Simulation summary

* amorphous InGaZnO4 with a low mass density of 5.24 g cm⁻³, Ga atom (neighbours O at 1.84, 1.86 and 1.96 Å; nearest metal Zn at 2.74 Å; 1.85 Å from the defect) with the most spin in its sphere at an O vacancy holding one H (charge 0; as H on metal; the missing O was bonded to 2 Ga and 1 Zn; nearest metals Zn at 1.6 Å, Ga at 1.9 Å, Ga at 2.7 Å, Zn at 2.8 Å and Zn at 3.6 Å): LAK on r2SCAN geometries (remark: not checked against measurements; a learned potential made the glass; the isotropic part lacks core polarization; this form is never the stable one in HSE06) ⁶⁹Ga isotropic hyperfine coupling constant 2699 MHz, principal hyperfine parameter A_ii(⁶⁹Ga), smallest by absolute value 2614 MHz, ⁶⁹Ga hyperfine principal value (intermediate in magnitude) 2616 MHz, ⁶⁹Ga hyperfine principal value (largest in magnitude) 2866 MHz
* ordered Hf0.5Zr0.5O2 (Pc), Ti_Hf–H_i complex, polar orthorhombic phase, Hf and Zr in alternate (001) planes, charge 0, spin 1/2, about C1 symmetry, nucleus: O with 1 Hf at 2.03 Å, 1 Zr at 2.12 Å, 1 H at 2.14 Å and 1 Ti at 2.15 Å, 2.15 Å from the atom with the most spin: r2SCAN on HSE06 geometries e²qQ/h for ¹⁷O 1.57 MHz, local spin population from Voronoi analysis 0.010 electrons
* α-Al2O3 (R-3c), Cu_Al defect, overall spin moment 2 μB when the defect charge is 0, 1 μB when it is -1: DD-r2SCAN mass-weighted atomic displacement between the relaxed 0 and -1 charge states 1.49 amu^½ Å, maximum atomic displacement between charge states 0 and -1 0.12 Å
* Ga at the Σ11 (113)[1-10] symmetric tilt grain boundary in fcc Al, one solute atom per 0.93 nm²: DFT (PBEsol) (remark: the same calculation in r2SCAN missed its lab check) energy change on moving the solute from a substitutional site in bulk Al to the most stable segregation site -0.10 eV
* MoO2Cl2 adsorbed on the clean Cu(110) surface, adsorbed without dissociation, 0.93/nm²: r2SCAN+rVV10 (remark: partly dissociated, with a bond stretched by over 18%; at best metastable, as a reacted form is lower in r2SCAN+rVV10) adsorbate net charge from Bader analysis -1.19 e, adsorbate-induced work-function shift, Δφ 0.53 eV
* ordered Mg0.5Zn0.5Se (P-4m2), Ni_Mg defect, ordered phase of the alloy: HSE06 hybrid DFT (remark: less sure for a partly filled d or f shell; a charge may not be stable; the host's gap may be too narrow; this method missed its lab check) (+/0) level relative to the valence band maximum 0.02 eV, donor ionization energy (+/0) 2.93 eV
* hydroxylated wurtzite ZnO(10-10) with 3.0 terminal OH, 3.0 bridging OH and 3.0 H2O per nm², surface Zn atom (bonded to 4 O, and to O of the adsorbate; 1.3 Å below the adsorbate-free surface's top heavy atom) beside reacted hexafluoroacetylacetone (enol) (split into C5HF6O2 (on Zn) and H (on O)), areal coverage of 0.75 per square nanometer: HSE06 ΔSCF on r2SCAN+rVV10 geometries (remark: its lab check passed, but had no case like this; other products may be lower) E_B(Zn 2p3/2) − E_B(substrate Zn 2p3/2) 0.36 eV
* α-cristobalite SiO2(101) surface with a single-silanol density of 4.9 nm⁻², reaction O-Cu(acac)* + N2H4 → O-Cu(NHNH2)* + Hacac (co-reactant's ligand exchange; following O-H* + Cu(acac)2 → O-Cu(acac)* + Hacac; the grafted Cu is bonded to one O of the surface), surface supercell of 1.63 nm²: r2SCAN+rVV10 bond distance of the new Cu-N bond in the product state 1.79 Å, bond distance of the new H-O bond in the product state 0.97 Å
* Ba,Mo-codoped polar orthorhombic HfO2 (Pca2₁) with 3.12% Ba and 3.12% Mo on the cation sites, σ = 0, Hf30BaMoO64 SQS (one configuration), homogeneous P reversal through Pbcm, O anions traversing the metal planes: HSE06 on r2SCAN+rVV10 geometries calculated band gap (at the transition state) 2.8 eV
* CCO on η2-CuAl(001), Al/Cu termination, axes chosen so that b < c < a: optB88-vdW//rev-vdW-DF2 (remark: the same calculation in rev-vdW-DF2 missed its lab check) ΔE_form with CH4, H2O and H2 gases as the energy reference 2.90 eV
* aqueous OH⁻ attack on the Si-H bond of Si(SiH3)2F-H, a cluster model of silicon, in the presence of N(CH3)4⁺, 3 additional explicit water molecules, 1 M preassociated etchant, associative pathway: ωB97M-V/SMD//B3LYP-D4 (remark: this method missed its lab check) ΔE_elec of the intermediate (adduct) vs. separated reactants -95.3 kJ mol⁻¹, electronic energy of the second transition state relative to the separated reactants (Si-H breaks and 2 H transfers) -29.4 kJ/mol, electronic energy of the post-reactive complex measured from the reactants at infinite separation -141.3 kJ mol⁻¹
* amorphous gallium zinc oxide with an atomic Ga:Zn ratio of 2:1, Ga atom (bonded to 3 O and 1 H; to 4 O without the defect; 1.73 Å from the defect) at an O vacancy holding one H (charge -1; as H on metal; the missing O was bonded to 2 Ga and 1 Zn; nearest metals Ga at 1.8 Å, Ga at 1.9 Å, Ga at 3.1 Å, Ga at 3.1 Å and Zn at 3.3 Å): HSE06 on r2SCAN geometries (remark: such values missed their lab check; a learned potential made the glass; metals trap two of the electrons) C_Q (e²qQ/h) of ⁷¹Ga -24.4 MHz
* amorphous In-Ga-Zn oxide (In:Ga:Zn = 2:3:1), O atom (bonded to 2 In and 1 Ga at 1.81 to 2.15 Å), defect-free, quenched sample 8: r2SCAN with semicore states (remark: such values missed their lab check; a learned potential made the glass) ¹⁷O NMR quadrupolar coupling parameter C_Q 5.28 MHz
* interstitial H near the interface of SiO2 on GaN(1-100), 1.3 Å into the GaN from interface 2, bonded to 1 N at charge +1, bonded to 3 Ga at charge -1: HSE06 hybrid DFT (remark: one site in one model; a metastable level; the H stays a proton, with its electrons on the stack's own atoms; this method missed its lab check) +1/0 trap level above the GaN valence band edge 3.11 eV, CTL (+1/0) depth below the GaN CBM 0.10 eV, defect level (+1/0) above E_V of a-SiO2 4.38 eV, E_C − E_t (+1/0, a-SiO2) 3.09 eV
* Co/Si-terminated CoSi2(110) with adsorbed CH3CH(CH3)NC(CH2)NCH(CH3)CH3: rev-vdW-DF2 shortest adsorbate-to-substrate N–Si bond distance 1.91 Å, shortest adsorbate-to-substrate N–Co bond distance 2.08 Å, longest intra-adsorbate C-C bond length 1.53 Å, maximum C-N bond length within the adsorbate 1.55 Å
* antipolar orthorhombic (Pbca) HfO2 with Se on 3.12% of the anion sites, no applied stress or strain, modeled with a Hf32O62Se2 cell: r2SCAN+rVV10 volume per cation 33.67 Å^3
* MFM capacitor at V = 0 (film: Pca21 Hf0.5Zr0.5O2 (001), both electrodes: TiN (111) with N termination), t = 8 cation layers, ordered alloy, B1 TiN strain-matched to the film, abrupt monodomain model, P = 0 for cubic fluorite, 1/2 excess H per outermost cation at the top interface, P pointing from top to bottom: TASK on r2SCAN+rVV10 geometries (remark: not checked against measurements; an electrode reconstructed) E_z in the film (+z along the out-of-plane polarization) 14.1 MV/cm
* amorphous oxide with a metal composition of In:Ga:Zn = 3:2:1, Ga atom (bonded to 5 O; 2.69 Å from the defect) at an O vacancy holding one H (charge +1; as H on metal; the missing O was bonded to 2 In, 1 Ga and 1 Zn; nearest metals In at 2.0 Å, In at 2.1 Å, Ga at 2.7 Å, Zn at 2.9 Å and Zn at 3.0 Å): HSE06 on r2SCAN geometries (remark: such values missed their lab check; a learned potential made the glass) C_Q (e²qQ/h) of ⁷¹Ga -19.2 MHz
* F/Mo(110) at a coverage of 1.2 atoms/nm², recoil ejection of Mo from the surface, one trajectory following a 8.21 eV push of Mo directly away from the surface along its normal, 10 Mo-Mo and 1 Mo-F bonds holding it, 1.48 Å beneath the uppermost atom, 0.84 nm² cell at 0 K: r2SCAN molecular dynamics height gained by the molybdenum atom after 14.31 fs 0.57 Å, height gained by the molybdenum atom after 26.78 fs 1.01 Å, height gained by the molybdenum atom after 43.57 fs 1.54 Å, height gained by the molybdenum atom after 62.48 fs 2.07 Å, height gained by the molybdenum atom after 82.1 fs 2.54 Å, height gained by the molybdenum atom after 108.25 fs 3.05 Å
* the aqueous equilibrium [WO3(OH)]⁻ + C2H5NO2 ⇌ [WO2(C2H4NO2)(OH)2]⁻, ligand, in any protonation state: acetohydroxamate: r2SCAN-D4/SMD//B3LYP-D4 with no outer waters (remark: not checked against measurements, and ωB97M-V/SMD's mean absolute error on binding constants is 9.3 log units) decimal logarithm of the equilibrium constant K at 25 °C 4.2
* Si(CH3)(OH)2–OSiH3 + HF2⁻(aq) (Si–O cleavage, low-k SiCOH cluster model), 2 additional explicit H₂O, etchant at 1 mol L⁻¹, associative reaction path: ωB97M-V/C-PCM//B3LYP-D4 (remark: this method missed its lab check; the change with temperature is unreliable) log10 of the per-bond transition state theory rate in s⁻¹ at 80 °C in 1 M etchant 2.9
* aqueous cleavage of the Si-As bond of SiF3-AsH2 (a cluster model of arsenic-doped silicon) by water, in neat water with 3 additional explicit waters, associative route: ωB97M-V/C-PCM//B3LYP-D4 (remark: this method missed its lab check) overall free-energy barrier ΔG‡ (25 °C, largest climb from the reactants or any earlier minimum) 57.8 kJ mol⁻¹, common logarithm of the transition-state theory (TST) rate per bond per second in pure water at 25 °C 2.7
* ZnTe (F-43m), vacancy of Zn next to interstitial H, charge -1, C3v symmetry, local vibrational mode: the highest of 2, mainly a stretch of Te-H: HSE06 at r2SCAN's lattice harmonic frequency calculated in the 64-atom host supercell with one k-point 2027 cm-1
* hydroxylated monoclinic HfO2(001), with 7.6 bridging OH per nm², band of the antisymmetric Hf-O stretch of O bonded to three Hf (the 2nd highest in wavenumber of 3 such; one mode per cell) at the reacting site before the step O-H* + (O)2HfCl2* → (O)3HfCl* + HCl (earlier: HfCl4 binds at O-H and loses Cl as HCl, then the grafted group loses Cl as HCl to another O-H; one surface proton had also moved), 1.1 nm² cell: rev-vdW-DF2 (remark: not checked against measurements) infrared intensity per cell for polarization perpendicular to the surface 0.5 km/mol